TaMo6 (space group R-3) / r²SCAN / a: 11.84 Å / lattice constant c: 2.755 Å / ρ_calc: 11.27 g/cc / nearest-neighbor distance averaged over all atoms: 2.722 Å / mean Ta–neighbor distance (8 nearest neighbors): 2.758 Å
3R-copper(I) aluminate, Sc incorporated on the Cu sublattice (ScCu), 1 in every 16 substituted / r2SCAN+rVV10 / energy of substitution: -0.68 eV
rhombohedral potassium tribromide (KBr3) (space group R-3m), Te incorporated on the Br sublattice (TeBr) (2-fold site), 1 in every 24 substituted / r2SCAN+rVV10 / energy of substitution: 1.10 eV
trigonal Ru2NiCu5 (space group P3m1) / vdW-DF2 / electronic density of states near the Fermi level (within about 0.2 eV): 0.812 states/eV per atom